DFT results

1. La2B3Br (P-6m2), r2SCAN structure: PBEsol + Boltzmann transport with a constant mean free path (remark: the same calculation in r2SCAN missed its lab check; the mean Hall coefficient's sign depends on the scattering that is assumed) ordinary RH at 295 K (H ∥ a, low-field limit, negative if electron-like) -8.74 ×10⁻¹⁰ m³/C, low-field ordinary RH (295 K, H ∥ c) 3.24 ×10⁻¹⁰ m³/C, direction-averaged ordinary low-field Hall coefficient RH at 295 K (negative for electrons) -4.75 ×10⁻¹⁰ m³/C
2. V_O defect in the interface region of a-Al₂O₃ on a-In₃GaZn₂O₈, 6.7 Å into the amorphous In3GaZn2O8 from interface 2, total charge +1, reaction: H in the O vacancy → the vacancy + H on a nearby anion: r²SCAN (remark: one path at one site in one model; the products have a lower arrangement; not checked against measurements) backward barrier 0.37 eV, reaction energy 0.23 eV
3. zinc-blende ZnSe (F-43m), Be on Zn's site, neutral: HSE06 (partly with r²SCAN force constants) + T-matrix and Boltzmann transport (remark: the same calculation in r2SCAN missed its lab check; a lower structure may have been missed; this charge state may not be the stable one) defect concentration at which κ_latt(300 K) is 10% below its defect-free value 5.8e+19 per cm³
4. cubic GaAs, silicon in an interstitial position: HSE (remark: a lower state may be missing; the guest may have taken a host atom's site; spin-orbit coupling matters here, and is left out; this method missed its lab check) transition level ε(2+/0) measured from the VBM 0.96 eV, transition level ε(2+/0) measured down from the CBM 0.40 eV
5. near-interface N dangling bond with three Ga back bonds for Si₃N₄ on polar-oriented GaN, 0.9 Å into the GaN from interface 2, the N face, (000-1), of GaN against Si3N4, total charge 0, reaction: N• + H2 → N-H + H: RPBE (remark: one path at one site in one model; the released atom ends up bonded, not free; the start is hardly a minimum; not checked against measurements) reaction energy -1.05 eV
6. porous carbon-doped oxide (SiCOH) with a methyl-to-silicon ratio of 2:3 (Si₂₇C₁₈O₄₅H₅₄ supercell), one CH4 molecule, single-cell bottleneck, center-to-nearest-atom distance 2.39 Å in the pristine glass, closest approach 2.29 Å between H and O: r²SCAN on r²SCAN+rVV10 geometries (remark: not checked against measurements; the glass is a bond-switching model; a lower path may be missing; the top is approximate, as no saddle converged) bottleneck energy of the easiest permeation path through the glass, relative to the permeant in vacuum 0.04 eV, ETS − E_min for diffusion (TS: highest point of the easiest path through the glass, min: lowest-energy site) 0.11 eV
7. cubic BAs, indium-on-boron substitution, neutral charge state, defect density 1×10²⁰ cm⁻³: r²SCAN + T-matrix and Boltzmann transport (remark: this method missed its lab check) lattice thermal conductivity κL at 200 K 168 W/m·K, lattice thermal conductivity κL at 400 K 114 W/m·K, lattice thermal conductivity κL at 600 K 92.2 W/m·K
8. FeI(CO)₃⁻ + CO channel of dissociative attachment to FeI(CO)₄ in the gas phase: PBE0-D3(BJ)//ωB97X-D3(BJ) (remark: not checked against measurements; the double hybrid and the other functionals disagree; a ground state's spin is unsure) 0 K thermochemical threshold energy -1.60 eV
9. methylated amorphous SiO2 (a model of SiOCH), with 2.8 Si-CH3 and 1.4 OH per nm², reaction OH* + EtSH → SEt* + H2O (EtSH = ethanethiol), 1.45 nm² cell: optB88-vdW//r²SCAN+rVV10 (remark: r2SCAN+rVV10 missed its lab check on barriers; one patch of a glass that a learned potential made; the slab may have a lower form) activation energy from the adsorbed state 1.73 eV, apparent activation energy relative to the separated reactants 0.95 eV
10. am-Ga₂O₃, O atom (bonded to 3 Ga; 3.06 Å from the defect) (the lower in coupling of 2 such) at an O vacancy (charge 0; the missing O was bonded to 3 Ga; nearest metals Ga at 1.6 Å, Ga at 1.6 Å, Ga at 1.9 Å, Ga at 3.4 Å and Ga at 3.5 Å): HSE06 on r²SCAN geometries (remark: such values missed their lab check; a learned potential made the glass) C_Q(¹⁷O) 4.56 MHz
11. amorphous oxide with a metal composition of In:Ga:Zn = 1:1:2, nearest metal to an H on metal at interstitial H (charge -1): HSE06 ΔSCF on r²SCAN geometries (remark: not checked against measurements; a learned potential made the glass; without the cell's charged background, about 0.2 eV higher per unit of positive charge; some sites include a lasting rearrangement of the glass; most sites probably have a lower form) ΔEB(Zn 2p) averaged over the 9 sites with a first coordination shell of 3 O and 1 H, measured from the mean Zn value in the film without defects 0.15 eV, ΔEB(Zn 2p) averaged over the 4 sites with a first coordination shell of 4 O and 1 H, measured from the mean Zn value in the film without defects -0.13 eV
12. 4H-SiC, carbon interstitial paired with a boron-on-silicon substitution, 4H polytype, charge 0, spin 1/2, on the hexagonal site of Si, about Cs symmetry, nucleus: Si with 4 C at 1.86 to 1.89 Å, 2.65 Å from the atom with the most spin, mean of 2 alike: HSE spin-up minus spin-down electron count in the atom's Voronoi cell 0.032 electrons, integrated s spin density inside the atomic PAW sphere 0.008 electrons, spin-up minus spin-down p occupation in the atom's PAW sphere 0.008 electrons, integrated d spin density inside the atomic PAW sphere 0.005 electrons
13. reaction of WOCl₄ with CH₃OH to form WO(CH₃O)Cl₃ and HCl in the gas phase: CCSD(T)//ωB97X-D3(BJ) (remark: the same calculation in ωB97M-V missed its lab check on activation energies; its basis overbinds saddles with such heavy atoms, so the barrier is probably too low) singlet TS enthalpy relative to isolated reactants (T = 298 K) -9.4 kJ/mol
14. F/W(110) with 7.1 F atoms nm⁻² adsorbed on the originally clean surface, reaction HF(g) → F(surface) + 1/2 H2(g), simulation cell with a 0.85 nm² cross-section parallel to the surface: rev-vdW-DF2//r²SCAN+rVV10 (remark: r2SCAN+rVV10 missed its lab check) average reaction energy from zero to this coverage -1.25 eV
15. fluorinated wurtzite ZnO(0001), with 5.6 bridging F per nm², etch step *ZnF + HCl(g) → *ZnF-Cl + H (on 1 F) (HCl splitting its H-Cl bond), initial O–Zn bond lengths of 1.94, 2.01, 2.04 and 2.05 Å for one O at the site, 1.08 nm² cell: RPBE//r²SCAN+rVV10 (remark: not checked against measurements; other bonds change too; the polar slab has an unscreened field) energy of the same dissociation (from the separated reactants to its lowest product found, which may be bonded otherwise than in the equation) -0.66 eV
16. Li-Si co-doped wurtzite GaN with 2.08% Li and 4.17% Si on the cation sites, cell and ions relaxed to zero stress, single Ga₄₅Si₂LiN₄₈ SQS cell: LDA (remark: the same calculation in r2SCAN+rVV10 missed its lab check) high-frequency relative permittivity ε∞ perpendicular to c 5.59, high-frequency dielectric constant parallel to the c axis 5.77
17. amorphous In-Ga-Zn oxide (In:Ga:Zn = 3:1:2), In atom (bonded to 6 O; 2.68 Å from the defect) at interstitial H (charge -1; as a hydroxyl; nearest metals Ga at 2.3 Å, In at 2.7 Å, In at 2.7 Å, Zn at 3.1 Å and In at 3.2 Å): HSE06 on r²SCAN geometries (remark: such values missed their lab check, which had only other elements; a learned potential made the glass; metals trap two of the electrons, and in HSE06 such forms are almost never as stable as charge +1; includes a lasting rearrangement of the glass) ¹¹⁵In nuclear quadrupole coupling constant (C_Q) 189 MHz
18. gaseous Hf(OH)(OMe)3: PBE0-D3(BJ) shortest center-to-ligand Hf-O distance 1.913 Å, longest Hf-O bond length, centre to ligand 1.934 Å, intrinsic atomic orbital charge on the central Hf 1.60 e, q_Bader(Hf), central atom 2.70 e
19. pre-reactive complex in the gas-phase reaction of HfI₄ with SiCl(OSiH₃)₃ to give HfClI₃ and SiI(OSiH₃)₃, singlet; second reactant: a molecular model of a chloride; surface modeled: silica: ωB97X-D3(BJ) entropy minus the summed entropies of the isolated reactants, all at 1 bar and 298 K -223.9 J/(mol K), r(Hf–O) for the extra bond linking the two reactants 2.31 Å, MBO of the extra Hf–O bond between the two reactants 0.28, sum of Hirshfeld atomic charges Σq over the fragment from reactant 1 -0.22 e
20. O-covered Ir(111) (3.9 O atoms per nm² on the terrace), etch step *IrO + *O → IrO2(g) (the Ir is an adatom, and takes O from the terrace), simulation cell with a 1.02 nm² cross-section parallel to the surface: RPBE//r²SCAN+rVV10 (remark: not checked against measurements; a higher saddle may lie on the way) reaction barrier 0.73 eV, reverse barrier from the adsorbed products 0.47 eV
21. CH2CCH adsorbed on Si-terminated NiSi2(111): RPBE//rev-vdW-DF2 (remark: the same calculation in rev-vdW-DF2 missed its lab check) formation energy relative to CH₄(g) and H₂(g) 4.66 eV
22. beta-Si₃N₄ (P6₃/m), aluminum in an interstitial position: DD-RSH-CAM (remark: the guest may have taken a host atom's site) minimum Al–N interatomic distance in charge state 0 1.76 Å, minimum Al–N interatomic distance in charge state -1 1.78 Å
23. Si(100)-(2×1) with coadsorbed NH₂ and H (one pair per dimer, all NH₂ along one edge of the dimer row), band of the antisymmetric N-H stretch of weakly hydrogen-bonded NH2 bonded to Si (one mode per cell) at the reacting site after the step N-H* + SiMe3(NMe2) → N-SiMe3* + HNMe2, cell covering 1.2 square nanometres: r²SCAN+rVV10 (remark: not checked against measurements; this method's intensities are noisy on Si and Ge, and weak ones by twofold or more; the product may have lower forms) infrared intensity per cell for polarization perpendicular to the surface 6.3 km/mol
24. O-O dimer formed by self-trapped holes (peroxide, defect charge +2) in a-InGaZnO₄ prepared at a cooling rate of 270 K/ps, on atoms within a few Å of an O site at the top of the valence band, originally bonded to Ga at 1.82 Å, Zn at 1.86 Å, In at 2.24 Å, Fermi level at the conduction band minimum, against the perfect film: r²SCAN (remark: a learned potential made the glass; not checked against measurements, and a related check on crystals missed; one site in one model; the holes would rather be in the valence band) formation energy at charge +2 3.46 eV